r²SCAN with spin–orbit coupling run on tetragonal AgIn2PSe2 [I-4m2, No. 119], electrons as charge carriers (remark: The undoped crystal's own electrons and holes change the coefficient by 10 μV/K or more up to 10¹⁸ per cm³ at 600 K and up to 10¹⁸ at 900 K, and the second set's often at heavier doping and lower temperature too. Those values hang on the gap, and on giving electrons and holes the same relaxation time. r2SCAN usually makes a gap too narrow. HSE06 gives these bands a gap of 0.81 eV) finished: Seebeck coefficient α for a doping density of 1e+18/cm³ at 900 K = -155 μV K⁻¹, Seebeck coefficient α for a doping density of 1e+19/cm³ at 900 K = -142 μV K⁻¹
r²SCAN with spin–orbit coupling run on apatite-type Ba10(PO4)6S, electrons as charge carriers finished: maximum power factor divided by relaxation time at 300 K = 4.6 ×10¹⁰ W/(m K² s), maximum power factor divided by relaxation time at 600 K = 8.6 ×10¹⁰ W/(m K² s), maximum power factor divided by relaxation time at 900 K = 9.8 ×10¹⁰ W/(m K² s)
r2SCAN run on K2NiP2 [Cmcm] finished: vibrational contribution to the free energy at 50 K = 33 meV per atom, vibrational contribution to the free energy at 100 K = 28 meV per atom, vibrational contribution to the free energy at 200 K = 8 meV per atom, vibrational contribution to the free energy at 298 K = -23 meV per atom, vibrational contribution to the free energy at 600 K = -160 meV per atom, vibrational contribution to the free energy at 1000 K = -400 meV per atom
r2SCAN run on monoclinic MgZr4O9 [C2/m, No. 12] finished: minimum magnesium–oxygen bond distance d_min = 1.88 Å, minimum zirconium–oxygen bond distance d_min = 2.02 Å
r2SCAN run on triclinic Sr3P4O13 [P-1, No. 2] finished: highest polar LO phonon frequency = 1280 cm-1
r2SCAN run on tetragonal ScNi2Si3 [I4/mmm, No. 139] finished: Sc root mean square displacement (1D RMSD) at 0 K = 0.046 Å, Ni root mean square displacement (1D RMSD) at 0 K = 0.039 Å, Si root mean square displacement (1D RMSD) at 0 K = 0.048 Å
r²SCAN with spin–orbit coupling run on rhombohedral Ag3NSeO3 [R3c, No. 161] (remark: The undoped crystal's own electrons and holes change the coefficient by 10 μV/K or more up to 10¹⁹ per cm³ at 900 K, and the second set's often at heavier doping and lower temperature too. Those values, of which some even have their sign reversed, hang on the gap, and on giving electrons and holes the same relaxation time. r2SCAN usually makes a gap too narrow. HSE06 gives these bands a gap of 1.84 eV) finished: conductivity-to-relaxation-time ratio (undoped, a direction, 600 K) = 0.0016 ×10¹⁸ per Ω m s, conductivity-to-relaxation-time ratio (undoped, a direction, 900 K) = 0.054 ×10¹⁸ per Ω m s, intrinsic c-axis conductivity per unit relaxation time (σ_c/τ) at T = 600 K = 0.0013 ×10¹⁸ per Ω m s, intrinsic c-axis conductivity per unit relaxation time (σ_c/τ) at T = 900 K = 0.046 ×10¹⁸ per Ω m s
r2SCAN run on tetragonal Rb4Zn3F10 [I4/mmm, No. 139] finished: enthalpy of formation = -2.8 eV per atom
r²SCAN+rVV10 run on monoclinic Bi4Te3Se3 [Cm, No. 8], at 300 K finished: lattice thermal conductivity κ_L of an individual 100 nm crystallite along the a axis = 0.34 W m⁻¹ K⁻¹, lattice contribution to the thermal conductivity along b within one grain of size 100 nm = 1.5 W m⁻¹ K⁻¹, intragrain lattice thermal conductivity along c for a grain size of 100 nm = 1.3 W m⁻¹ K⁻¹
HSE06 with spin–orbit coupling run on trigonal CaMg2As2 [P-3m1, No. 164] finished: undoped Seebeck coefficient α at 900 K (scattering rate ∝ DOS) = 316 μV K⁻¹
r2SCAN run on triclinic Ba5Ti2N6 [P-1, No. 2], at 600 K finished: cubic force at classical thermal amplitudes (% of harmonic) = 21, percentage of the inverse lifetime of heat-carrying phonons due to four-phonon collisions = 24, 100 × κ_C/(κ_P + κ_C) = 54
r2SCAN run on orthorhombic MgB4 [Pnma, No. 62] (remark: without LO-TO splitting) finished: highest optical phonon frequency at Γ = 1130 cm-1
r2SCAN run on tetragonal YAgCr2O8 [I-4, No. 82] finished: vibrational contribution to the free energy at 50 K = 71 meV per atom, vibrational contribution to the free energy at 100 K = 69 meV per atom, vibrational contribution to the free energy at 200 K = 58 meV per atom, vibrational contribution to the free energy at 298 K = 40 meV per atom, vibrational contribution to the free energy at 600 K = -50 meV per atom, vibrational contribution to the free energy at 1000 K = -225 meV per atom
r2SCAN run on rhombohedral BaCa6O(AsO4)4 [R-3m, No. 166] finished: theoretical min. direct gap = 3.50 eV
r²SCAN+rVV10 and r²SCAN run on BaCaMgSb2 [Cmc21] finished: dimensionless Fröhlich coupling strength for electrons = 0.817, electron polaron binding energy = 16 meV, electron effective mass including polaronic renormalisation = 0.36 m0, Fröhlich electron-phonon coupling parameter for holes = 0.803, binding energy E_pol of a hole polaron = 16 meV, polaron-renormalised hole mass = 0.37 m0
r2SCAN run on Zr(SO4)2 [Pnma] finished: Zr root mean square displacement (1D RMSD) at 0 K = 0.034 Å, S root mean square displacement (1D RMSD) at 0 K = 0.039 Å, O root mean square displacement (1D RMSD) at 0 K = 0.063 Å
r2SCAN run on trigonal K2Cr2HAsO10 [P3221, No. 154] (remark: has imaginary modes) finished: most negative phonon frequency = -845 cm-1, phonon cutoff frequency = 1424 cm-1
r2SCAN run on monoclinic Ca2Ag2IrO6 [C2/m, No. 12] (remark: may be too low, without LO-TO splitting) finished: phonon cutoff frequency = 690 cm-1
r2SCAN run on cubic LiZnSb finished: isochoric specific heat capacity (298 K) = 0.358 J/g·K
r²SCAN with spin–orbit coupling run on Rb2CuTaS4 [Fddd], electrons finished: maximum power factor divided by relaxation time at 300 K = 11 ×10¹⁰ W/(m K² s), maximum power factor divided by relaxation time at 600 K = 14 ×10¹⁰ W/(m K² s), maximum power factor divided by relaxation time at 900 K = 15 ×10¹⁰ W/(m K² s)
r2SCAN run on trigonal W2MoSe2S4 [P3m1, No. 156] finished: ordinary index of refraction n_o (E ⊥ c) = 3.716, n (E ∥ c) = 2.259
r²SCAN+U run on monoclinic SrFeTeO6 [C2, No. 5], at 600 K finished: lattice heat conductivity = 3.2 W m⁻¹ K⁻¹, κ_L (isotopically pure) = 3.2 W m⁻¹ K⁻¹, polycrystalline lattice thermal conductivity (100 nm grain size) = 2.7 W m⁻¹ K⁻¹, lattice thermal diffusivity (D_lat) = 1.1 mm²/s, isochoric heat capacity Cv = 2.78 MJ/(m³ K), heat-capacity-weighted relative anharmonic linewidth (% of phonon frequency) = 3.4
r²SCAN+rVV10 run on tetragonal MgCdZn2Te4 [I-42m, No. 121] finished: Mg root mean square displacement (1D RMSD) at 0 K = 0.062 Å, Cd root mean square displacement (1D RMSD) at 0 K = 0.047 Å, Zn root mean square displacement (1D RMSD) at 0 K = 0.051 Å, Te root mean square displacement (1D RMSD) at 0 K = 0.041 Å
r²SCAN with spin–orbit coupling run on BaGeOF4 [Pbcm], holes finished: maximum power factor divided by relaxation time at 300 K = 21 ×10¹⁰ W/(m K² s), maximum power factor divided by relaxation time at 600 K = 29 ×10¹⁰ W/(m K² s), maximum power factor divided by relaxation time at 900 K = 33 ×10¹⁰ W/(m K² s)